Calculated properties

We ran PET-MAD-S 1.6 (machine-learned potential) on a neutral Te-site vacancy (site 3 of 4) in Th7Te12 (space group P-6) (Te-rich case, periodic cell with 38 atoms) and found that its formation energy E_f is 3.75 eV.

We ran HISS+SOC on a BaBiS2F(100) slab (space group P4/nmm) (film thickness 6.3 Å) and found that its CBM depth below vacuum is 4.29 eV.

When Se-site Ir (site 1 of 2) in gamma-GaSe (sublattice concentration 1/14) is calculated with rVV10, the ΔE_sub is 2.90 eV.

We ran PET-OMat-S (machine-learned potential) on an α-MnO2(110) slab (film thickness 6.9 Å) (remark: not the ground state) and found that its specific surface energy is 0.71 J/m².

We ran PBEsol on In substituting for Cd (site 1 of 5) in Cd5HgS3Se3 (space group Cm) (1 in 15) and found that its ΔE_sub is 0.58 eV.

When Hf3Zn2Pb (space group P4/mmm) is calculated with HSE06, the volume per atom is 19.9 A^3/atom.

When PbMnBr4 (space group P2/m) is calculated with HISS, the calculated E_gap is 4.06 eV.

When IrGa4Al (space group I4/mcm) is calculated with HSE06, the B0 is 110 GPa.

When a neutral As-site vacancy in Ca2Rh3As (space group R-3m) (supercell size: 24 atoms) is calculated with optB88-vdW, the electronic density of states near the Fermi level (within about 0.4 eV) is 0.610 states/eV per atom.

We ran PET-MAD-S 1.6 (machine-learned potential) on a neutral Pd-on-Sn antisite defect (4-fold site) in Ba2SrPd4Sn3 (space group P-4m2) (30-site supercell, all Δμ = 0 relative to the elemental phases) and found that its formation energy E_f is 1.19 eV.

We ran PBEsol on V3GaO8 (space group Cm) and found that its modulus of rigidity (Hill average) is 68.79 GPa, its Young's modulus (Voigt–Reuss–Hill average) is 184.2 GPa, its highest spin magnetic moment among all atomic sites is 0.718 Bohr magnetons and its polycrystalline Poisson's ratio ν (Hill average) is 0.339.

When Sb-site As (site 2 of 8) in ordered In0.125Ga0.5Al0.375Sb (space group Cm) (sublattice concentration 1/24) is calculated with r2SCAN+SOC, the calculated largest spacing between adjacent energy levels near the Fermi level is 0.401 eV and the calculated ε(lowest unoccupied) − ε(highest occupied) is 0.401 eV.

We ran PBEsol on Cd-site Zn (site 2 of 3) in ScCd3InO6 (space group R3m) (sublattice concentration 1/12) and found that its ΔE_sub is -0.87 eV.

We ran LDA on ZrSe2 (space group Fd-3m) and found that its volume per atom is 24.7 A^3/atom.

When KLiZnTe2 (space group C2/m) is calculated with HSE06, the calculated E_gap is 2.38 eV.

When Si-site Ge (site 2 of 3) in Y2RuIr3Si4 (space group P-4m2) (sublattice concentration 1/16) is calculated with r2SCAN, the electronic density of states near the Fermi level (within about 0.4 eV) is 0.462 states/eV per atom.

We ran WC on a neutral Au-on-Fe antisite defect in Sc2FeAu (space group P4/mmm) (supercell size: 32 atoms) and found that its electronic density of states near the Fermi level (within about 0.4 eV) is 0.673 states/eV per atom.

When ordered NbWGe1.5Si2.5 (space group Pmm2) is calculated with vdW-DF-cx, the electronic density of states near the Fermi level (within about 0.4 eV) is 0.274 states/eV per atom.

We ran rVV10 on Ge2Si5 (space group I-4m2) and found that its calculated largest spacing between adjacent energy levels near the Fermi level is 0.496 eV and its calculated ε(lowest unoccupied) − ε(highest occupied) is 0.496 eV.

When a neutral Cd interstitial in EuCd2Sb2 (space group P-3m1) (30-atom cell, from the pure elements) is calculated with r2SCAN (remark: doubtful: it includes the strain energy of another functional's geometry), the formation energy E_f is 1.88 eV.

When a neutral Zr vacancy (next to 12 Zr) in Zr7In (space group Fm-3m) (32-atom cell) is calculated with PBEsol, the electronic density of states near the Fermi level (within about 0.4 eV) is 1.353 states/eV per atom.

When a neutral At-site vacancy (7-fold site) in BaH2At (space group Cm) (supercell size: 32 atoms) is calculated with PBE0 (remark: doubtful: it relaxed to a cell whose proportions differ from the given one's by over 8%), the calculated largest spacing between adjacent energy levels near the Fermi level is 2.775 eV, the calculated ε(lowest unoccupied) − ε(highest occupied) is 1.702 eV, the total magnetization of the cell is 1 Bohr magnetons and the highest spin magnetic moment among all atomic sites is 0.024 Bohr magnetons.

When an ordered Zr0.5Ti0.5O2(001) slab (space group C2/m) (film thickness 14.4 Å) is calculated with PBEsol, the valence band maximum below the vacuum level is 6.28 eV.

When a neutral Cu-site vacancy in Au2Cu2Sn (space group P4/mbm) (30-site supercell, all Δμ = 0 relative to the elemental phases) is calculated with HSE06 (remark: doubtful: it includes the strain energy of another functional's geometry), the formation energy E_f is 0.16 eV.

We ran PBEsol on a neutral Si-on-Ir antisite defect (site 1 of 3) in La2Ir3CoSi4 (space group P-4m2) (30-site supercell, all Δμ = 0 relative to the elemental phases) and found that its formation energy E_f is 1.48 eV.

We ran HISS on Pb7Se3Te4 (space group Cm) and found that its calculated largest spacing between adjacent energy levels near the Fermi level is 0.937 eV and its calculated ε(lowest unoccupied) − ε(highest occupied) is 0.937 eV.

When ScMnGe (space group I4/mmm) is calculated with mBEEF, the magnetic moment per atom is 0.74 μB per atom.

When As-site Ge in Al6N5As (space group R3) (sublattice concentration 1/4) is calculated with PBEsol, the total magnetization of the cell is 1 Bohr magnetons and the highest spin magnetic moment among all atomic sites is 0.195 Bohr magnetons.

We ran r2SCAN on S-site Se in Ag3SF2 (space group C2/m) (sublattice concentration 1/5) (remark: doubtful: it includes the strain energy of another functional's geometry) and found that its ΔE_sub is 0.15 eV.

We ran r2SCAN+rVV10 on Ti3FeCoIr (space group I4/mmm) (remark: doubtful: it includes the strain energy of another functional's geometry) and found that its ΔEf is -0.59 eV atom⁻¹.

When ordered CaRhFeAs1.5P0.5 (space group C2) is calculated with LDA (remark: doubtful: it includes the strain energy of another functional's geometry), the alloy formation enthalpy from the I-4m2 parent compounds CaRhFeP2 and CaRhFeAs2 is 1.325 meV/atom.

We ran r2SCAN+SOC on a Ba5Mg4In4(101) slab (space group C2/m) (film thickness 4.7 Å) (remark: doubtful: it includes the strain energy of another functional's geometry) and found that its specific surface energy is 0.51 J/m².